First-principles data

Q: What does SevenNet-0 (machine-learned potential) give for ScAgS2 in P3m1?
A: The energy of formation is -1.2 eV per atom.